First-principles data

- single Mo adatom on a free monolayer of MoS2, with one top S in 16 missing, without surface reaction: PBEsol (remark: the same calculation in r2SCAN+rVV10 missed its lab check) binding energy relative to the free atom (positive = bound) 4.46 eV
- individual Ti atom on an uncovered TiN(100) substrate, without surface reaction: RPBE (remark: the same calculation in r2SCAN+rVV10 missed its lab check) binding energy relative to the free atom (positive = bound) 2.46 eV